DFT results

When Ba2Sr2Sb2O (I4/mmm) is calculated with DFT-HSE06, the computed band gap is 1.12 eV.

We ran LDA (VWN) on orthorhombic Ir5Co (Amm2, orthorhombic) (↑↑↓↓ spin order) and found that its density of states N(E) averaged over approximately EF ± 0.4 eV is 1.310 states/eV per atom and its maximum site-projected spin moment is 0.820 μB.

We ran HSEsol on rhombohedral Nb4GaC2 (R-3m, rhombohedral) and found that its density of states N(E) averaged over approximately EF ± 0.2 eV is 0.334 states/eV per atom.

When Mn2Te (Cmcm) is calculated with DFT-HSE06 (remark: not the ground state), the density of states N(E) averaged over approximately EF ± 0.2 eV is 0.432 states/eV per atom, the near-EF spin polarization is -11.23 % and the maximum site-projected spin moment is 3.789 μB.